[rev-vdW-DF2//r2SCAN+rVV10] pristine Mo(110), reaction Mo(PhEt)2 → C16H19Mo* + H* (by C-H scission; Mo(PhEt)2 = bis(ethylbenzene)molybdenum) at a full inhibitor layer of bis(dimethylamino)dimethylsilane (bound by SiMe2(NMe2)2 → SiC6H17N2* + ½ H2; 2.0 per nm²), less one molecule per cell,, 1.54 nm² cell (remark: not checked against measurements; a spectator ligand has slipped on or left its metal; a structure isn't fully relaxed): energy of the transition state with respect to the separated reactants = -1.68 eV, ΔE_TS, inhibited minus uninhibited surface, each at its best site = 1.41 eV, ΔE, separated reactants → adsorbed products = -2.11 eV
[HSE06-D3(BJ)//r2SCAN+rVV10] amorphous HfO2 with 6.7×10¹⁴ OH/cm², reaction O-H* + MoCl5 → O-MoCl4* + HCl at a full inhibitor layer of bis(dimethylamino)dimethylsilane (bound by SiMe2(NMe2)2 + H* → SiC4H12N* + C2H7N; 1.7 per nm²), 1.19 nm² cell (remark: not checked against measurements; from a constrained structure, not a true saddle; its electronic state is in doubt; one patch of a glass that a learned potential made): energy of the transition state with respect to the separated reactants = -0.56 eV, activation barrier from the adsorbed state = 0.33 eV, ΔE_TS, inhibited minus uninhibited surface, each at its best site = 1.80 eV
[rev-vdW-DF2//r2SCAN+rVV10] bare Ru(0001), reaction [C2H3O2]* + HfCpCl3 → Cl* + [C2H3O2]Hf(C5H5)Cl2* (HfCpCl3 = trichloro(cyclopentadienyl)hafnium) at a full inhibitor layer of acetic acid (bound by AcOH → C2H3O2* + ½ H2; 7.6 per nm²), less one molecule per cell,, 1.57 nm² cell (remark: not checked against measurements): energy of the transition state with respect to the separated reactants = 0.66 eV, activation barrier from the adsorbed state = 0.99 eV, ΔE, separated reactants → adsorbed products = -0.95 eV
[rev-vdW-DF2//r2SCAN+rVV10] pristine W(110), reaction MoO2Cl2 → MoO2Cl* + Cl* at a full inhibitor layer of aniline (bound by aniline → C6H6N* + ½ H2; 2.0 per nm²), 1.48 nm² cell (remark: not checked against measurements; an unconfirmed saddle): energy of the transition state with respect to the separated reactants = -4.43 eV